Calculated properties

Compound & Case & Functional & Result \\
\hline
monoanion [MoO3(C6H4NO2)(H2O)]⁻ in water solution & octahedral, singlet, ligand bound by 1 carboxyl O and 1 ring N; ligand, in any protonation state: picolinate & B3LYP-D4/C-PCM with 12 explicit outer waters & Mo–O(ligand carboxyl) bond distance (mean) 2.167 Å; ⟨r(Mo–N_ring)⟩ 2.328 Å; average Mo=O bond length 1.745 Å; mean Mo–O(H2O) bond length 2.335 Å; number of hydrogen bonds donated to outer-sphere water molecules 2; number of hydrogen bonds donated to the solute by outer-shell water molecules 6 \\
aqueous [MoO2(C2H4NO2)(OH)(H2O)] & octahedral, singlet, ligand bound by 1 amine N and 1 carboxyl O; ligand, in any protonation state: glycinate & B3LYP-D4/C-PCM with 12 explicit outer waters & Mo–O(ligand carboxyl) bond distance (mean) 2.082 Å; average distance from molybdenum to the coordinated amino nitrogen 2.337 Å; average Mo=O bond length 1.712 Å; ⟨r(Mo–O_OH)⟩ 1.872 Å; mean Mo–O(H2O) bond length 2.309 Å; number of hydrogen bonds donated to outer-sphere water molecules 3 \\